Calculated properties

Task: estimate the r²SCAN+rVV10 result for one NO molecule on free-standing graphene with a six-atom hole (one ring) (dissociated and chemisorbed) (remark: one such state, which may not be the lowest).
Answer: largest displacement of an atom of the sheet 0.36 Å